Sc$_{3}$CAs (Cmcm), (100) surface, slab thickness = 7.1 Å by SOGGA → work function 3.10 eV
Zn$_{5}$Mg$_{3}$S$_{8}$ (P3m1), N replacing S (N$_{S}$) (site 5 of 8), 1/24 substitution by DFT-LDA (remark: doubtful) → total spin magnetic moment of the cell 0.482 μB, largest local magnetic moment (spin contribution) 0.245 μB
MgCdZnSe3 (P3m1), Ga substituting for Zn (site 2 of 2), 1 in 6 by r2SCAN+D3(BJ) (remark: doubtful: the moment doesn't fit the electron count, so bands are partly filled on this k-mesh) → total spin magnetic moment of the cell 0.778 μB, largest local magnetic moment (spin contribution) 0.201 μB
GaAg$_{2}$BSe$_{4}$ (I-4) by r²SCAN → lattice parameter a 5.881 Å, lattice constant c 10.16 Å
Mn$_{2}$Sc$_{2}$CSi$_{2}$ (I4/mmm), neutral C vacancy defect (Vac$_{C}$), 35 atoms per supercell by r2SCAN+rVV10 (remark: doubtful) → N(E) within ~0.4 eV of E$_{F}$ 0.668 states/eV per atom, spin polarisation of the electronic states near the Fermi level -1.97 %, total spin magnetic moment of the cell 15.54 μB, largest local magnetic moment (spin contribution) 2.404 μB
Al$_{3}$In$_{4}$As$_{7}$ (Imm2), Ge replacing As (Ge$_{As}$) (next to 3 Al and 1 In), 1/14 substitution by HSE → calculated maximum bandgap in the neighbourhood of the Fermi energy 0.955 eV, calculated gap between the highest occupied and lowest unoccupied levels 0.000 eV
AlZn$_{2}$AgSc$_{4}$ (R-3m), neutral Al vacancy defect (Vac$_{Al}$), 32 atoms per supercell by GGA-PBEsol → N(E) within ~0.4 eV of E$_{F}$ 0.908 states/eV per atom
TiMnSb (Pnma) by PET-OMat-S (machine-learned potential) → heat of formation -0.26 eV atom⁻¹